[SCAN] Cs3HF2 [Immm]: hole mass (harmonic mean over directions) = 1.830 m_e
[r2SCAN+rVV10] Li2Pt3B [P4332], (001) surface, 10.1 Å film: work function = 4.39 eV
[PET-MAD-S 1.6 (machine-learned potential)] ordered PtSn0.5Si0.5 [Pmn21]: formation energy = -0.60 eV per atom
[PBE] Ge3Si5 [R3m], Sb substituting for Ge (site 3 of 3), 1 in 12: substitution energy = 0.96 eV